Relaxed structures from a DFT study of these cases:
- an O vacancy with added H near the interface of GeO2 on Ge(001)
- an O vacancy near the interface of GeO2 on Ge(001)

They can include metastable forms and reference structures, such as a clean host or a free molecule. Learned potentials proposed many of the starting structures, and made any amorphous part.

A periodic cell (Ge124H7O62, charge +1), relaxed in r2SCAN:
193
Lattice="11.3532 0 0 0 11.3532 0 0.4811 -0.3806 28.5721" pbc="T T T"
O 4.964 4.829 0.112
H 4.324 9.27 0.075
O 5.884 0.375 0.534
O 3.13 2.807 0.835
O 8.554 8.25 0.783
H 11.108 5.41 1.006
Ge 7.205 1.311 1.281
Ge 2.035 7.416 1.307
Ge 9.752 9.472 1.312
Ge 1.934 1.643 1.471
Ge 4.257 4.011 1.513
Ge 10.141 4.35 1.529
Ge 3.84 9.169 1.503
Ge 7.398 7.122 1.58
Ge 0.174 8.373 2.65
Ge 3.014 11.166 2.726
Ge 8.598 11.179 2.666
Ge 5.888 2.738 2.798
Ge 0.143 2.752 2.769
Ge 2.931 5.614 2.768
Ge 5.713 8.344 2.854
Ge 8.675 5.598 2.983
Ge 10.049 1.255 4.106
Ge 4.459 1.239 4.164
Ge 1.52 4.189 4.208
Ge 10.164 7.029 4.247
Ge 7.164 9.846 4.174
Ge 1.489 9.854 4.158
Ge 7.224 4.141 4.284
Ge 4.383 6.896 4.285
Ge 2.989 2.709 5.542
Ge 8.671 2.682 5.6
Ge 2.933 8.404 5.587
Ge 8.647 8.442 5.575
Ge 11.438 11.237 5.601
Ge 5.791 5.513 5.707
Ge 0.151 5.575 5.683
Ge 5.823 11.238 5.664
Ge 1.538 1.313 6.982
Ge 10.061 4.126 7.037
Ge 7.244 7.001 7.016
Ge 4.367 9.807 7.027
Ge 7.25 1.3 7.062
Ge 4.364 4.086 7.072
Ge 1.566 6.992 7.076
Ge 10.034 9.832 7.055
Ge 2.943 -0.111 8.416
Ge 11.491 2.716 8.443
Ge 8.637 5.565 8.434
Ge 5.803 8.391 8.443
Ge 8.64 -0.11 8.498
Ge 5.81 2.697 8.475
Ge 2.972 5.548 8.482
Ge 11.466 8.399 8.462
Ge 4.355 1.286 9.864
Ge 10.08 1.312 9.895
Ge 1.536 4.125 9.89
Ge 7.217 4.163 9.861
Ge 4.405 6.972 9.889
Ge 10.047 6.969 9.883
Ge 1.549 9.82 9.86
Ge 7.203 9.81 9.891
Ge 5.732 -0.149 11.284
Ge 11.5 -0.133 11.291
Ge 2.958 2.704 11.309
Ge 8.655 2.777 11.269
Ge 5.801 5.543 11.317
Ge 11.477 5.552 11.299
Ge 2.982 8.412 11.286
Ge 8.627 8.389 11.31
Ge 7.157 1.352 12.581
Ge 1.573 1.246 12.737
Ge 4.349 4.15 12.746
Ge 10.07 4.159 12.748
Ge 1.555 6.997 12.691
Ge 7.199 6.967 12.738
Ge 10.086 9.805 12.706
Ge 4.345 9.814 12.788
Ge 8.579 -0.053 13.928
Ge 5.726 2.653 14.109
Ge 11.517 2.683 14.1
Ge 2.921 5.574 14.178
Ge 8.675 5.63 14.159
Ge 5.777 8.38 14.182
Ge 11.535 8.383 14.159
Ge 2.927 -0.156 14.279
Ge 10.034 1.226 15.395
Ge 7.268 4.066 15.422
Ge 7.287 9.862 15.396
Ge 1.525 4.1 15.572
Ge 10.135 7.001 15.623
Ge 4.423 1.219 15.672
Ge 4.213 7.136 15.704
Ge 1.51 9.756 15.766
Ge 5.523 5.279 16.55
Ge 9.116 8.953 16.711
Ge 8.883 2.85 16.788
Ge 10.879 10.791 16.79
Ge 5.957 -0.206 16.931
Ge 3.195 2.941 16.97
Ge 11.254 5.279 16.958
O 4.489 4.138 17.343
O 9.859 4.229 17.257
Ge 2.88 8.448 17.445
H 6.826 0.68 17.824
O 10.994 0.325 18.343
H 0.424 5.575 18.346
O 8.301 8.702 18.287
O 8.32 2.259 18.357
Ge 4.62 9.888 18.53
O 2.545 2.653 18.58
O 1.986 7.377 18.621
O 3.836 -0.042 19.259
H 5.893 6.853 19.33
O 10.545 7.546 19.53
O 1.109 9.696 19.608
O 7.125 4.31 19.816
Ge 9.13 8.573 19.826
Ge 8.46 3.134 19.864
Ge 0.873 7.982 19.865
O 5.479 9.259 19.938
Ge 11.215 10.897 19.887
O 10.071 3.772 20.027
Ge 2.904 3.191 20.209
O 4.231 4.361 20.231
O 9.735 10.11 20.412
Ge 6.189 7.737 20.561
O 1.492 4.025 20.789
Ge 4.095 0.341 20.943
O 7.916 7.956 20.895
O 0.477 0.705 21.001
Ge 5.806 4.494 20.975
O 3.219 1.818 21.23
O 8.213 1.99 21.157
O 5.798 0.618 21.274
Ge 11.199 3.883 21.365
O 1.228 7.593 21.526
O 6.007 6.113 21.659
O 3.537 10.352 21.909
Ge 6.755 1.818 22.102
O 10.855 5.405 22.102
O 5.978 3.375 22.281
O 5.62 8.304 22.351
O 10.86 2.695 22.586
Ge 11.453 1.058 22.679
Ge 11.726 6.726 22.814
Ge 4.459 9.485 23.11
O 10.275 -0.084 23.223
Ge 6.082 6.82 23.485
O 10.362 7.544 23.577
O 1.502 0.987 23.711
O 7.197 1.393 23.712
O 7.725 6.165 23.695
O 3.534 2.961 23.787
O 4.538 5.996 23.902
O 1.631 6.286 23.949
O 3.263 8.584 23.983
O 5.183 10.719 24.092
H 3.928 3.752 24.178
Ge 3.165 6.924 24.538
Ge 6.709 -0.003 24.626
Ge 9.206 6.64 24.578
O 8.061 10.25 24.568
Ge 2.201 2.28 24.668
O 6.03 8.035 24.822
Ge 9.657 10.983 24.849
O 0.994 3.513 24.893
O 10.119 5.243 25.107
O 10.549 9.671 25.547
H 9.614 0.89 25.69
Ge 11.276 4.298 26.008
O 8.655 7.561 25.968
O 2.827 1.552 26.124
O 6.484 0.594 26.252
O 3.099 6.792 26.28
Ge 6.957 7.88 26.29
O 1.713 10.181 26.495
O 10.393 3.008 26.814
Ge 11.551 9.421 26.928
O 0.459 7.705 27.031
Ge 2.644 0.152 27.126
O 6.281 6.48 27.09
O 0.94 5.074 27.214
O 6.716 9.298 27.277
Ge 1.777 6.615 27.453
O 4.191 10.787 27.492
Ge 5.932 10.857 27.494
O 8.083 4.326 27.633
Ge 9.328 3.214 28.205
Ge 6.89 5.415 28.345
O 10.784 9.938 28.42
O 8.583 1.634 28.495
O 1.744 0.608 28.553

A periodic cell (Ge124H7O62, charge +1), relaxed in r2SCAN:
193
Lattice="11.3532 0 0 0 11.3532 0 0.4811 -0.3806 28.5721" pbc="T T T"
O 4.995 4.829 0.118
H 4.332 9.304 0.07
O 5.773 0.587 0.582
O 3.154 2.817 0.836
O 8.578 8.222 0.792
H 11.148 5.419 1.031
Ge 7.204 1.366 1.315
Ge 2.027 7.437 1.296
Ge 9.759 9.469 1.315
Ge 1.97 1.637 1.463
Ge 4.272 4.022 1.519
Ge 10.177 4.354 1.537
Ge 3.858 9.168 1.499
Ge 7.448 7.106 1.658
Ge 0.187 8.39 2.665
Ge 3.05 11.169 2.729
Ge 8.59 11.178 2.652
Ge 0.169 2.738 2.761
Ge 5.908 2.78 2.836
Ge 2.933 5.626 2.753
Ge 5.73 8.344 2.861
Ge 8.736 5.588 3.03
Ge 10.059 1.248 4.092
Ge 4.488 1.245 4.17
Ge 1.542 4.184 4.199
Ge 7.18 9.846 4.178
Ge 1.515 9.866 4.161
Ge 7.254 4.158 4.319
Ge 4.391 6.895 4.281
Ge 10.21 7.035 4.273
Ge 3.011 2.708 5.538
Ge 8.697 2.674 5.604
Ge 2.952 8.405 5.586
Ge 8.669 8.442 5.576
Ge 0.1 11.24 5.596
Ge 5.805 5.527 5.716
Ge 0.19 5.566 5.691
Ge 5.846 11.238 5.669
Ge 1.558 1.313 6.975
Ge 10.089 4.12 7.036
Ge 7.265 7.006 7.017
Ge 4.39 9.803 7.024
Ge 7.277 1.292 7.065
Ge 4.386 4.081 7.069
Ge 1.598 6.985 7.079
Ge 10.059 9.828 7.051
Ge 0.164 2.71 8.441
Ge 8.658 5.559 8.423
Ge 5.826 8.391 8.443
Ge 2.963 11.238 8.404
Ge 5.833 2.689 8.467
Ge 3 5.538 8.482
Ge 11.488 8.389 8.453
Ge 8.666 11.233 8.497
Ge 7.242 4.153 9.846
Ge 1.575 9.809 9.843
Ge 4.379 1.274 9.854
Ge 10.108 1.3 9.887
Ge 1.563 4.116 9.887
Ge 4.436 6.958 9.883
Ge 10.069 6.959 9.871
Ge 7.229 9.801 9.89
Ge 8.677 2.764 11.249
Ge 11.528 -0.151 11.277
Ge 2.987 2.69 11.301
Ge 5.831 5.526 11.307
Ge 11.494 5.54 11.285
Ge 3.006 8.397 11.264
Ge 8.65 8.373 11.302
Ge 5.756 11.195 11.276
Ge 7.185 1.343 12.568
Ge 1.602 1.225 12.719
Ge 4.385 4.129 12.735
Ge 10.086 4.14 12.729
Ge 7.227 6.945 12.73
Ge 1.578 6.984 12.664
Ge 10.112 9.789 12.69
Ge 4.371 9.79 12.767
Ge 8.608 -0.065 13.907
Ge 5.766 2.635 14.109
Ge 11.532 2.66 14.066
Ge 2.943 5.558 14.138
Ge 11.558 8.361 14.136
Ge 8.694 5.599 14.155
Ge 5.8 8.355 14.164
Ge 2.958 -0.183 14.252
Ge 10.065 1.207 15.379
Ge 7.305 4.036 15.445
Ge 7.317 9.841 15.362
Ge 1.548 4.078 15.514
Ge 4.462 1.173 15.646
Ge 10.168 6.965 15.599
Ge 4.237 7.091 15.669
Ge 1.54 9.733 15.736
Ge 5.534 5.239 16.555
Ge 9.167 8.94 16.649
Ge 8.935 2.816 16.802
Ge 10.912 10.764 16.758
Ge 3.193 2.884 16.893
Ge 11.304 5.25 16.929
Ge 6.004 11.112 16.922
O 4.47 4.091 17.297
O 9.933 4.181 17.266
Ge 2.919 8.426 17.387
H 6.867 0.655 17.809
O 10.931 0.248 18.34
H 0.51 5.566 18.297
O 8.396 8.765 18.257
O 8.4 2.201 18.373
O 2.466 2.504 18.455
Ge 4.678 9.789 18.48
H 6.498 6.716 18.567
O 2.073 7.383 18.619
O 3.957 -0.157 19.278
O 10.664 7.524 19.438
O 6.985 4.227 19.631
O 1.165 9.722 19.614
Ge 8.373 3.142 19.847
Ge 9.234 8.504 19.776
O 5.462 8.868 19.782
Ge 6.415 7.401 19.946
Ge 0.965 7.999 19.853
Ge 11.213 10.863 19.894
Ge 2.755 3.072 20.088
O 9.904 3.936 20.077
O 4.077 4.216 20.054
O 9.798 9.999 20.487
O 1.358 3.956 20.624
Ge 5.639 4.531 20.747
O 7.983 7.728 20.697
Ge 4.064 0.32 20.952
O 0.386 0.743 20.971
O 3.06 1.728 21.149
O 5.686 6.248 21.076
O 8.118 2.074 21.198
O 5.727 0.733 21.314
Ge 11.117 3.934 21.338
O 1.262 7.642 21.532
O 3.549 10.319 21.911
Ge 6.636 1.983 22.126
O 10.903 5.46 22.116
O 5.893 3.572 22.175
O 10.812 2.746 22.566
O 5.714 8.479 22.609
Ge 11.402 1.107 22.655
Ge 0.435 6.766 22.829
O 10.223 -0.02 23.218
Ge 4.45 9.567 23.204
O 10.45 7.599 23.637
O 1.45 1.026 23.692
O 3.494 2.961 23.724
O 7.718 6.457 23.729
O 7.019 1.607 23.765
Ge 6.138 7.232 23.799
O 1.724 6.302 23.919
O 4.69 6.205 23.991
O 3.245 8.692 24.116
O 5.069 10.903 24.147
H 4.001 3.652 24.169
O 7.986 10.423 24.536
Ge 6.618 0.152 24.645
Ge 2.176 2.301 24.65
Ge 9.251 6.755 24.635
Ge 3.205 7.003 24.575
Ge 9.592 -0.239 24.847
O 0.989 3.555 24.893
O 10.069 5.274 25.102
O 6.069 8.297 25.203
O 10.453 9.802 25.59
H 9.575 1.042 25.656
Ge 11.251 4.335 25.994
O 2.831 1.582 26.101
O 8.755 7.636 26.075
O 6.49 0.682 26.307
O 3.107 6.766 26.306
O 1.688 10.246 26.441
Ge 7.111 8.026 26.568
O 10.389 3.031 26.802
O 0.471 7.762 26.906
Ge 11.535 9.48 26.894
Ge 2.678 0.163 27.09
O 0.878 5.132 27.216
O 6.386 6.613 27.289
Ge 1.744 6.661 27.434
O 4.222 10.756 27.415
O 6.938 9.466 27.545
Ge 5.957 10.943 27.553
O 8.108 4.349 27.653
Ge 9.352 3.231 28.215
Ge 6.94 5.41 28.442
O 10.83 9.927 28.439
O 1.802 0.598 28.54
O 8.612 1.653 28.527

A periodic cell (Ge124H7O62, charge +1), relaxed in r2SCAN:
193
Lattice="11.3532 0 0 0 11.3532 0 0.4811 -0.3806 28.5721" pbc="T T T"
O 4.957 4.844 0.076
H 4.294 9.324 0.064
O 5.758 0.574 0.55
O 8.532 8.229 0.75
O 3.123 2.816 0.797
H 11.096 5.431 1.007
Ge 7.178 1.367 1.311
Ge 2.011 7.446 1.315
Ge 9.724 9.464 1.294
Ge 1.949 1.641 1.458
Ge 4.24 4.026 1.486
Ge 10.141 4.363 1.537
Ge 3.832 9.189 1.499
Ge 7.408 7.118 1.639
Ge 8.562 11.177 2.639
Ge 0.137 2.742 2.747
Ge 2.908 5.618 2.747
Ge 0.145 8.392 2.656
Ge 3.014 11.181 2.739
Ge 5.868 2.785 2.817
Ge 5.696 8.352 2.857
Ge 8.688 5.597 3.018
Ge 10.025 1.253 4.081
Ge 4.454 1.257 4.171
Ge 1.506 4.186 4.192
Ge 1.472 9.87 4.155
Ge 7.148 9.852 4.172
Ge 7.209 4.162 4.307
Ge 4.354 6.899 4.274
Ge 10.165 7.04 4.266
Ge 2.971 2.715 5.538
Ge 8.655 2.679 5.591
Ge 2.91 8.407 5.579
Ge 8.628 8.447 5.576
Ge 11.411 11.245 5.59
Ge 5.764 5.533 5.709
Ge 0.147 5.57 5.682
Ge 5.811 11.245 5.663
Ge 1.514 1.319 6.969
Ge 10.043 4.125 7.027
Ge 7.217 7.011 7.013
Ge 4.348 9.809 7.015
Ge 10.015 9.837 7.049
Ge 7.236 1.302 7.061
Ge 4.342 4.093 7.066
Ge 1.552 6.992 7.073
Ge 2.918 -0.111 8.396
Ge 11.47 2.717 8.435
Ge 8.61 5.563 8.416
Ge 5.78 8.399 8.441
Ge 11.441 8.395 8.45
Ge 8.62 -0.113 8.496
Ge 5.787 2.699 8.463
Ge 2.95 5.548 8.482
Ge 4.329 1.283 9.843
Ge 7.194 4.162 9.848
Ge 1.53 9.816 9.838
Ge 10.061 1.311 9.885
Ge 1.508 4.126 9.885
Ge 4.386 6.97 9.884
Ge 10.012 6.964 9.862
Ge 7.178 9.813 9.889
Ge 5.707 -0.138 11.274
Ge 11.482 -0.143 11.271
Ge 2.94 2.702 11.289
Ge 8.627 2.768 11.255
Ge 5.778 5.536 11.307
Ge 11.431 5.55 11.282
Ge 2.951 8.408 11.27
Ge 8.592 8.373 11.292
Ge 7.123 1.361 12.579
Ge 1.553 1.241 12.711
Ge 4.327 4.133 12.73
Ge 10.023 4.156 12.737
Ge 1.52 6.98 12.66
Ge 7.168 6.963 12.732
Ge 10.059 9.792 12.672
Ge 4.326 9.806 12.765
Ge 8.555 -0.067 13.888
Ge 5.766 2.715 14.121
Ge 11.471 2.659 14.064
Ge 2.912 5.592 14.122
Ge 11.503 8.371 14.123
Ge 2.907 -0.163 14.249
Ge 8.594 5.581 14.165
Ge 5.707 8.345 14.17
Ge 7.263 9.829 15.337
Ge 9.96 1.244 15.367
Ge 1.488 4.112 15.481
Ge 7.07 4.225 15.54
Ge 4.446 1.205 15.608
Ge 10.092 6.975 15.567
Ge 4.315 6.908 15.669
Ge 1.484 9.745 15.726
Ge 8.769 2.907 16.697
Ge 9.098 8.936 16.658
Ge 10.842 10.795 16.735
Ge 3.145 2.906 16.846
Ge 11.218 5.256 16.901
Ge 5.965 11.111 16.901
Ge 5.805 5.618 17.173
O 9.877 4.16 17.259
Ge 2.892 8.312 17.252
O 4.388 4.189 17.409
H 6.81 0.622 17.838
O 10.956 0.295 18.319
O 8.346 2.206 18.303
H 0.421 5.566 18.276
O 8.303 8.684 18.267
H 4.335 4.18 18.408
Ge 4.591 9.737 18.382
O 2.484 2.532 18.47
O 2.003 7.358 18.564
O 3.926 -0.194 19.241
O 10.583 7.516 19.516
O 1.124 9.703 19.623
O 7.242 4.332 19.728
Ge 8.52 3.089 19.782
Ge 0.919 7.979 19.802
Ge 9.17 8.54 19.764
O 5.406 8.846 19.759
O 4.272 4.075 19.938
Ge 11.199 10.878 19.852
O 10.125 3.73 19.998
Ge 2.828 3.013 20.107
O 9.737 10.065 20.413
Ge 5.809 4.515 20.707
O 1.537 3.953 20.778
Ge 6.251 7.805 20.804
Ge 4.143 0.267 20.89
O 7.983 7.856 20.87
O 0.437 0.718 20.958
O 8.204 2.026 21.142
O 5.654 6.2 21.139
O 3.18 1.69 21.173
O 5.814 0.631 21.283
Ge 11.226 3.864 21.34
O 1.274 7.588 21.477
O 3.644 10.239 21.848
Ge 6.721 1.922 22.051
O 5.939 3.498 22.112
O 10.911 5.397 22.074
O 5.783 8.342 22.544
Ge 11.455 1.06 22.642
O 10.889 2.708 22.59
Ge 0.438 6.722 22.76
O 10.266 -0.062 23.197
Ge 4.48 9.546 23.189
O 10.448 7.542 23.581
O 1.504 0.974 23.68
O 7.076 1.575 23.707
O 3.521 2.939 23.747
O 7.743 6.332 23.73
O 1.723 6.27 23.873
Ge 6.165 7.051 23.886
O 4.684 6.117 23.99
O 3.331 8.607 24.062
O 5.174 10.829 24.099
H 4.06 3.566 24.243
O 8.041 10.395 24.527
Ge 6.698 0.147 24.627
Ge 9.3 6.7 24.628
Ge 3.186 6.93 24.572
Ge 2.198 2.258 24.654
Ge 9.661 -0.286 24.834
O 1.003 3.501 24.902
O 10.11 5.236 25.106
O 6.107 8.271 25.123
O 10.515 9.735 25.536
H 9.649 0.987 25.656
Ge 11.276 4.282 26.015
O 8.768 7.633 26.016
O 2.846 1.54 26.103
O 6.504 0.687 26.269
O 3.11 6.736 26.294
O 1.711 10.192 26.436
Ge 7.134 8.02 26.539
O 10.375 3.005 26.809
O 0.484 7.709 26.875
Ge 11.553 9.428 26.885
Ge 2.684 0.121 27.093
O 0.918 5.086 27.213
O 6.4 6.587 27.195
O 4.247 10.713 27.321
Ge 1.755 6.629 27.461
O 6.953 9.473 27.471
Ge 5.964 10.947 27.522
O 8.085 4.344 27.63
Ge 9.324 3.228 28.219
Ge 6.914 5.409 28.416
O 10.805 9.896 28.395
O 1.811 0.542 28.539
O 8.573 1.651 28.51

A periodic cell (Ge124H7O62, net moment 1 μB), relaxed in r2SCAN:
193
Lattice="11.3532 0 0 0 11.3532 0 0.4811 -0.3806 28.5721" pbc="T T T"
H 4.315 9.286 0.048
O 4.97 4.842 0.1
O 5.93 0.32 0.535
O 3.135 2.818 0.822
O 8.563 8.266 0.764
H 11.121 5.417 0.991
Ge 7.22 1.311 1.269
Ge 2.032 7.426 1.288
Ge 9.76 9.488 1.292
Ge 1.937 1.657 1.461
Ge 4.262 4.024 1.5
Ge 10.15 4.359 1.51
Ge 3.838 9.179 1.48
Ge 7.404 7.135 1.556
Ge 0.179 8.386 2.634
Ge 3.019 11.176 2.708
Ge 8.614 11.191 2.657
Ge 5.894 2.744 2.775
Ge 0.149 2.765 2.759
Ge 2.935 5.628 2.75
Ge 5.718 8.359 2.829
Ge 8.68 5.61 2.96
Ge 4.466 1.249 4.144
Ge 10.06 1.267 4.097
Ge 1.495 9.866 4.142
Ge 1.528 4.204 4.194
Ge 10.168 7.041 4.226
Ge 7.171 9.857 4.155
Ge 7.231 4.149 4.261
Ge 4.389 6.91 4.264
Ge 2.998 2.721 5.525
Ge 8.678 2.695 5.585
Ge 2.941 8.417 5.57
Ge 8.653 8.452 5.558
Ge 0.096 11.248 5.589
Ge 5.831 11.252 5.645
Ge 5.799 5.525 5.684
Ge 0.158 5.591 5.665
Ge 1.55 1.326 6.965
Ge 7.256 1.313 7.046
Ge 10.07 4.14 7.02
Ge 7.25 7.01 6.996
Ge 4.376 9.822 7.008
Ge 10.042 9.842 7.038
Ge 4.374 4.099 7.054
Ge 1.573 7.005 7.059
Ge 2.955 -0.095 8.4
Ge 0.149 2.73 8.424
Ge 8.644 5.577 8.416
Ge 5.814 8.407 8.421
Ge 11.474 8.411 8.448
Ge 8.647 -0.099 8.48
Ge 5.819 2.712 8.463
Ge 2.98 5.56 8.464
Ge 7.229 4.178 9.85
Ge 1.562 9.834 9.841
Ge 4.366 1.299 9.854
Ge 10.088 1.327 9.871
Ge 1.547 4.136 9.875
Ge 4.415 6.99 9.865
Ge 10.052 6.979 9.865
Ge 7.212 9.821 9.876
Ge 5.748 -0.134 11.273
Ge 11.508 -0.116 11.265
Ge 2.977 2.724 11.299
Ge 8.666 2.783 11.257
Ge 5.812 5.569 11.294
Ge 11.479 5.561 11.278
Ge 2.992 8.425 11.266
Ge 8.634 8.398 11.293
Ge 7.166 1.366 12.578
Ge 1.577 1.26 12.712
Ge 4.371 4.18 12.727
Ge 10.077 4.167 12.739
Ge 1.569 6.995 12.658
Ge 7.206 6.986 12.731
Ge 10.097 9.819 12.679
Ge 4.365 9.818 12.774
Ge 8.597 -0.045 13.916
Ge 5.785 2.726 14.093
Ge 11.527 2.689 14.092
Ge 2.949 5.613 14.147
Ge 8.656 5.617 14.149
Ge 11.55 8.389 14.112
Ge 2.934 -0.145 14.241
Ge 5.773 8.376 14.192
Ge 10.025 1.251 15.394
Ge 7.289 9.88 15.389
Ge 1.555 4.132 15.523
Ge 7.205 4.16 15.485
Ge 4.408 1.301 15.576
Ge 10.133 7.015 15.561
Ge 4.313 7.011 15.702
Ge 1.533 9.743 15.723
Ge 9.131 8.951 16.698
Ge 10.913 10.799 16.744
Ge 5.944 -0.091 16.834
Ge 8.86 2.907 16.754
Ge 3.247 3.017 16.93
Ge 11.274 5.303 16.892
Ge 5.704 5.408 16.984
O 9.938 4.203 17.247
Ge 2.961 8.4 17.331
O 4.537 4.133 17.378
H 6.809 0.773 17.753
O 11.161 0.335 18.283
O 8.335 2.29 18.339
H 0.478 5.633 18.258
O 8.384 8.558 18.298
Ge 4.635 9.935 18.374
O 2.59 2.601 18.522
O 2.13 7.369 18.601
H 6.541 8.665 18.962
O 3.873 -0.169 19.351
O 10.714 7.484 19.491
O 5.827 9.069 19.497
O 1.24 9.683 19.611
O 7.019 4.286 19.803
Ge 9.303 8.478 19.804
Ge 11.339 10.887 19.815
Ge 8.382 3.165 19.851
Ge 1.032 7.963 19.85
O 9.968 3.862 20.044
Ge 2.869 3.208 20.142
O 4.176 4.365 20.258
O 9.844 10.092 20.253
O 1.42 4.038 20.649
Ge 4.016 0.38 20.997
O 0.516 0.689 20.975
Ge 5.749 4.589 21.011
O 8.092 8.053 20.967
O 8.156 2.005 21.145
O 3.076 1.82 21.186
O 5.704 0.743 21.282
Ge 11.163 3.91 21.316
Ge 7.007 9.48 21.352
O 1.304 7.585 21.533
O 5.945 6.173 21.626
O 3.551 10.395 22.007
Ge 6.709 1.906 22.116
O 10.882 5.414 22.117
O 5.942 3.444 22.316
O 5.662 8.512 22.393
O 10.862 2.696 22.526
Ge 11.444 1.059 22.631
Ge 0.403 6.741 22.807
O 10.253 -0.082 23.163
Ge 4.445 9.533 23.248
Ge 6.063 6.81 23.312
O 7.737 6.205 23.62
O 10.386 7.57 23.553
O 1.447 0.984 23.728
O 7.161 1.445 23.719
O 3.509 2.928 23.742
O 4.505 6.015 23.851
O 1.619 6.312 23.987
H 3.874 3.768 24.051
O 3.228 8.612 24.052
O 5.134 10.781 24.249
Ge 9.194 6.662 24.516
Ge 3.176 6.925 24.547
O 8.035 10.296 24.517
Ge 2.169 2.294 24.645
Ge 6.698 0.066 24.661
O 5.993 7.978 24.754
Ge 9.645 11.01 24.798
O 0.985 3.548 24.863
O 10.09 5.264 25.088
O 10.541 9.716 25.525
H 9.602 0.93 25.62
O 8.636 7.588 25.907
Ge 11.257 4.327 25.975
O 2.797 1.585 26.111
Ge 6.925 7.86 26.211
O 6.552 0.635 26.305
O 3.111 6.777 26.293
O 1.72 10.204 26.485
O 10.39 3.023 26.784
Ge 11.55 9.447 26.899
O 0.463 7.733 26.995
Ge 2.64 0.184 27.114
O 6.281 6.476 27.064
O 0.909 5.098 27.197
O 6.665 9.288 27.193
Ge 1.765 6.629 27.435
O 4.199 10.856 27.499
Ge 5.942 10.858 27.487
O 8.084 4.325 27.624
Ge 9.338 3.219 28.186
Ge 6.895 5.426 28.322
O 10.784 9.954 28.396
O 1.737 0.632 28.543
O 8.6 1.637 28.484
